Calculated properties

| formula | space group | theory | result |
|---|---|---|---|
| CNi$_2$RuZn | P4/mmm | r2SCAN | ⟨q$_{Bader}$⟩(Ni) 0.26 e; ⟨q$_{Bader}$⟩(Ru) 0.12 e; ⟨q$_{Bader}$⟩(Zn) 0.39 e; ⟨q$_{Bader}$⟩(C) -1.03 e |
| BLiRb$_2$S$_3$ | C2 | r²SCAN+rVV10 | ⟨q$_{Bader}$⟩(Rb) 0.82 e; ⟨q$_{Bader}$⟩(Li) 0.88 e; ⟨q$_{Bader}$⟩(B) 1.72 e; ⟨q$_{Bader}$⟩(S) -1.41 e |
| Cl$_6$Cs$_3$Np | C2/m | r²SCAN+U | ⟨q$_{Bader}$⟩(Cs) 0.89 e; ⟨q$_{Bader}$⟩(Np) 2.11 e; ⟨q$_{Bader}$⟩(Cl) -0.79 e |
| Ir$_3$S$_8$ | R$\bar{3}$ | r2SCAN | ⟨q$_{Bader}$⟩(Ir) 0.60 e; ⟨q$_{Bader}$⟩(S) -0.23 e |
| Fe$_2$O$_3$Pr$_2$Se$_2$ | I4/mmm | r2SCAN | ⟨q$_{Bader}$⟩(Pr) 2.12 e; ⟨q$_{Bader}$⟩(Fe) 1.14 e; ⟨q$_{Bader}$⟩(O) -1.37 e; ⟨q$_{Bader}$⟩(Se) -1.21 e |
| AgI$_5$Li$_4$ | P3m1 | r²SCAN+rVV10 | ⟨q$_{Bader}$⟩(Li) 0.89 e; ⟨q$_{Bader}$⟩(Ag) 0.34 e; ⟨q$_{Bader}$⟩(I) -0.78 e |
| C$_4$H$_4$O$_4$Pb | P2$_1$/c | r²SCAN+rVV10 | ⟨q$_{Bader}$⟩(Pb) 1.52 e; ⟨q$_{Bader}$⟩(H) 0.07 e; ⟨q$_{Bader}$⟩(C) 0.83 e; ⟨q$_{Bader}$⟩(O) -1.28 e |
| Rb3Tl3HgF8 | R-3m | r2SCAN | ⟨q$_{Bader}$⟩(Rb) 0.89 e; ⟨q$_{Bader}$⟩(Tl) 0.84 e; ⟨q$_{Bader}$⟩(Hg) 1.26 e; ⟨q$_{Bader}$⟩(F) -0.81 e |
| Tl3LaPu2Se6 | C2/m | r²SCAN+rVV10 | ⟨q$_{Bader}$⟩(Tl) 0.56 e; ⟨q$_{Bader}$⟩(La) 1.82 e; ⟨q$_{Bader}$⟩(Pu) 1.72 e; ⟨q$_{Bader}$⟩(Se) -1.16 e |
| Au8In2Sb | P-1 | r2SCAN | ⟨q$_{Bader}$⟩(Au) -0.30 e; ⟨q$_{Bader}$⟩(In) 0.88 e; ⟨q$_{Bader}$⟩(Sb) 0.60 e |
| C$_{14}$H$_{26}$AuF$_6$N$_{10}$Ni$_2$O$_4$P | P$\bar{1}$ | r²SCAN+rVV10 | ⟨q$_{Bader}$⟩(Ni) 1.25 e; ⟨q$_{Bader}$⟩(Au) 0.90 e; ⟨q$_{Bader}$⟩(C) 0.70 e; ⟨q$_{Bader}$⟩(P) 4.00 e; ⟨q$_{Bader}$⟩(O) -1.24 e; ⟨q$_{Bader}$⟩(N) -1.22 e |
| MgRhSn$_2$Sr | P4/nmm | r2SCAN | ⟨q$_{Bader}$⟩(Sr) 1.40 e; ⟨q$_{Bader}$⟩(Mg) 1.40 e; ⟨q$_{Bader}$⟩(Rh) -1.07 e; ⟨q$_{Bader}$⟩(Sn) -0.87 e |
| Fr$_2$Se$_3$Te$_2$ | C2/m | r²SCAN+rVV10 | ⟨q$_{Bader}$⟩(Fr) 0.80 e; ⟨q$_{Bader}$⟩(Te) 0.22 e; ⟨q$_{Bader}$⟩(Se) -0.68 e |
| Rb$_2$SbSn | Pbcm | r²SCAN+rVV10 | ⟨q$_{Bader}$⟩(Rb) 0.72 e; ⟨q$_{Bader}$⟩(Sn) -0.28 e; ⟨q$_{Bader}$⟩(Sb) -1.16 e |
| Ge$_3$Ir$_4$La$_2$Mg | P$\bar{4}$m2 | r2SCAN | ⟨q$_{Bader}$⟩(La) 1.62 e; ⟨q$_{Bader}$⟩(Mg) 1.56 e; ⟨q$_{Bader}$⟩(Ir) -1.31 e; ⟨q$_{Bader}$⟩(Ge) 0.14 e |
| MgPd$_2$SrZn$_2$ | P$\bar{3}$m1 | r2SCAN | ⟨q$_{Bader}$⟩(Sr) 1.40 e; ⟨q$_{Bader}$⟩(Mg) 1.57 e; ⟨q$_{Bader}$⟩(Pd) -1.30 e; ⟨q$_{Bader}$⟩(Zn) -0.18 e |
| La3Cu2Zn7 | R-3m | r2SCAN | ⟨q$_{Bader}$⟩(La) 1.19 e; ⟨q$_{Bader}$⟩(Cu) -0.40 e; ⟨q$_{Bader}$⟩(Zn) -0.40 e |
| As$_2$Pd$_7$Sb | I4/mmm | r2SCAN | ⟨q$_{Bader}$⟩(Pd) -0.11 e; ⟨q$_{Bader}$⟩(Sb) 0.54 e; ⟨q$_{Bader}$⟩(As) 0.13 e |
| AgGa$_9$In$_2$ | P4/mmm | r2SCAN | ⟨q$_{Bader}$⟩(Ag) -0.25 e; ⟨q$_{Bader}$⟩(In) 0.22 e; ⟨q$_{Bader}$⟩(Ga) -0.02 e |
| PtRh$_6$W | C2/m | r2SCAN | ⟨q$_{Bader}$⟩(W) 1.15 e; ⟨q$_{Bader}$⟩(Rh) -0.13 e; ⟨q$_{Bader}$⟩(Pt) -0.36 e |
| Y3InSe2 | Immm | r²SCAN+rVV10 | ⟨q$_{Bader}$⟩(Y) 1.67 e; ⟨q$_{Bader}$⟩(In) -1.87 e; ⟨q$_{Bader}$⟩(Se) -1.58 e |
| SrSn5Te7 | Cmcm | r²SCAN+rVV10 | ⟨q$_{Bader}$⟩(Sr) 1.48 e; ⟨q$_{Bader}$⟩(Sn) 0.73 e; ⟨q$_{Bader}$⟩(Te) -0.73 e |
| ScIrB4 | Pbam | r2SCAN | ⟨q$_{Bader}$⟩(Sc) 1.73 e; ⟨q$_{Bader}$⟩(Ir) -0.41 e; ⟨q$_{Bader}$⟩(B) -0.33 e |
| Ag$_7$Pt$_3$ | C2/m | r2SCAN | ⟨q$_{Bader}$⟩(Pt) -0.40 e; ⟨q$_{Bader}$⟩(Ag) 0.17 e |